First-principles data

With HSE06 hybrid DFT, we obtain for interstitial O near SiO2-covered polar faces of Al0.25Ga0.75N (0.4 Å into the amorphous SiO2 from interface 2, the N face, (000-1), of Al0.25Ga0.75N against SiO2, bonded to 1 N + 1 Si at charge +1, bonded to 1 Al + 1 Ga + 1 Si at charge -2) (remark: one site in one model) a net spin moment of the cell at charge 0 of 0.00 μ_B, a distance from the O atom to its nearest bonded neighbor, N, in the 0 charge state of 1.440 Å and an IAO charge of the O atom, charge state 0 of -0.55 e.

Calculations on a missing C atom near the SiO2/4H-SiC(11-20) interface (interface 1, 2.3 Å deep in SiC (4H polytype), site with Si coordination number 4) with HSE06 hybrid DFT (remark: one site in one model; the carrier is trapped on other atoms nearby; involves a charge that breaks a bond of the interface's own) yield a net spin moment of the cell at charge +1 of 1 μ_B, a nearest Si–Si spacing across the vacancy for q = +1 of 3.05 Å and a maximum Hirshfeld spin moment on a single atom (C), charge state +1 of 0.56 μ_B.

With HSE06 hybrid DFT, we obtain for an O vacancy with added S near the interface of SiO2 on Si0.5Ge0.5(001) strained to Si (0.3 Å into the Si0.5Ge0.5 from interface 1) (remark: one site in one model) a net spin moment of the cell at charge 0 of 0.00 μ_B, a distance from the S atom to its nearest bonded neighbor, Si, in the 0 charge state of 2.121 Å and an IAO charge of the S atom, charge state 0 of -0.37 e.

Calculations on a gallium dangling bond bonded to three N with Zn substituted for the gallium atom, near the interface of Si3N4 on the polar faces of GaN (distance from interface 1 0.6 Å, within GaN, (0001) Ga-face in contact with Si3N4) with HSE06 hybrid DFT (remark: one site in one model) yield a net spin moment of the cell at charge 0 of 0.00 μ_B, a distance from the Zn atom to its nearest bonded neighbor, N, in the 0 charge state of 1.942 Å and an IAO charge of the Zn atom, charge state 0 of 1.45 e.

With HSE06 hybrid DFT, we obtain for an O vacancy near the interface of amorphous Y2O3 on amorphous SiO2 (2.7 Å into the amorphous Y2O3 from interface 1, at a site bonded to 4 Y) (remark: one site in one model) a net spin moment of the cell at charge +1 of 1 μ_B, a nearest Y–Y spacing across the vacancy for q = +1 of 3.79 Å and a maximum Hirshfeld spin moment on a single atom (Y), charge state +1 of 0.23 μ_B.

With HSE06+D3(BJ), we obtain for S on O's site near the interface of amorphous HfO2 on monolayer MoS2 (1.4 Å into the amorphous HfO2 from interface 2, at a site bonded to 4 Hf) (remark: one site in one model) a net spin moment of the cell at charge +2 of 0.00 μ_B, a distance from the S atom to its nearest bonded neighbor, O, in the +2 charge state of 1.672 Å and an IAO charge of the S atom, charge state +2 of 0.11 e.

Calculations on interstitial sodium near the interface between amorphous SiO2 and the underlying amorphous InGaZnO4 (1.7 Å into the amorphous SiO2 from interface 2, bonded to 5 O at charge +1) with HSE06 hybrid DFT (remark: one site in one model) yield a net spin moment of the cell at charge +1 of 0.00 μ_B, a distance from the Na atom to its nearest bonded neighbor, O, in the +1 charge state of 2.311 Å and an IAO charge of the Na atom, charge state +1 of 0.86 e.

With HSE06+D3(BJ), we obtain for a V_O–NH complex near the a-Al2O3/monolayer MoS2 interface (1.5 Å from interface 1 on the amorphous Al2O3 side) (remark: one site in one model) a net spin moment of the cell at charge 0 of 0.00 μ_B.

Calculations on C on O's site with added H near the interface of amorphous HfO2 on amorphous InGaZnO4 (0.9 Å into the amorphous InGaZnO4 from interface 1) with HSE06 hybrid DFT (remark: one site in one model) yield a net spin moment of the cell at charge +4 of 1 μ_B and a maximum Hirshfeld spin moment on a single atom (In), charge state +4 of 0.45 μ_B.

With HSE06 hybrid DFT, we obtain for interstitial O near the interfaces of the Si(110)/SiO2/HfO2 stack (in a-SiO2 at a distance of 1.1 Å from interface 1, where the upper Si(110) surface meets SiO2, attached to 2 Si when q = 0 and 2 Si when q = -2) (remark: one site in one model; the defect moves or rebonds away from this site) a net spin moment of the cell at charge 0 of 0.00 μ_B, a distance from the O atom to its nearest bonded neighbor, Si, in the 0 charge state of 1.609 Å and an IAO charge of the O atom, charge state 0 of -0.88 e.

Calculations on a Ga vacancy near the In0.5Ga0.5As(110)/Al2O3 interface (distance into In0.5Ga0.5As from interface 1 of 5.0 Å, interface 1 being the upper (110) face of In0.5Ga0.5As against Al2O3, neighbours 4 As) with HSE06 hybrid DFT (remark: one site in one model; the defect moves or rebonds away from this site) yield a net spin moment of the cell at charge +1 of 0.00 μ_B and a nearest As–As spacing across the vacancy for q = +1 of 2.47 Å.

With HSE06 hybrid DFT, we obtain for interstitial oxygen near the interface between amorphous HfO2 and the underlying amorphous SiO2 (3.4 Å from interface 2 in a-HfO2, bonded to 2 O for q = +2 and to 4 Hf for q = -2) (remark: one site in one model) a net spin moment of the cell at charge -1 of 1 μ_B, a distance from the O atom to its nearest bonded neighbor, Hf, in the -1 charge state of 2.105 Å, an IAO charge of the O atom, charge state -1 of -0.56 e and a maximum Hirshfeld spin moment on a single atom (O), charge state -1 of 0.58 μ_B.

Calculations on oxygen vacancy near the SiO2/Si(110) interface (4.3 Å from interface 1 in a-SiO2, coordinated by 2 Si) with HSE06 hybrid DFT (remark: one site in one model) yield a net spin moment of the cell at charge 0 of 0.00 μ_B and a nearest Si–Si spacing across the vacancy for q = 0 of 2.42 Å.

Calculations on a Si dangling bond (backed by three O) with added CH3 near the interface of SiO2 on Si0.75Ge0.25(110) strained to Si (4.3 Å from interface 2 on the amorphous SiO2 side) with HSE06 hybrid DFT (remark: one site in one model) yield a net spin moment of the cell at charge 0 of 0.00 μ_B.

With HSE06 hybrid DFT, we obtain for Zn_Hf near the a-HfO2/a-In3GaZn2O8 interface (2.5 Å from interface 2 in a-HfO2, coordinated by 7 O) (remark: one site in one model) a net spin moment of the cell at charge -2 of 0.00 μ_B, a distance from the Zn atom to its nearest bonded neighbor, O, in the -2 charge state of 2.060 Å and an IAO charge of the Zn atom, charge state -2 of 1.53 e.

With HSE06 hybrid DFT, we obtain for interstitial O near the interface of amorphous Al2O3 on bixbyite In2O3(001) (2.7 Å into the amorphous Al2O3 from interface 2, bonded to 1 Al + 1 In + 1 O at charge +2, bonded to 3 Al at charge -2) (remark: one site in one model) a net spin moment of the cell at charge 0 of 0.00 μ_B, an O–O bond length, the shortest bond of the O atom, in charge state 0 of 1.467 Å and an IAO charge of the O atom, charge state 0 of -0.44 e.